Formula & Space group & Theory & Result \\
\hline
Ge$_3$SiC$_4$ & P$\bar{6}$m2, No. 187 & DD-PBE0 & calculated largest spacing between adjacent energy levels near the Fermi level 2.150 eV; calculated electronic gap between occupied and empty levels 2.150 eV \\
K$_2$H$_2$SSe & P$\bar{1}$, No. 2 & PBEsol+SOC & conduction-band effective mass 0.36 m_0 \\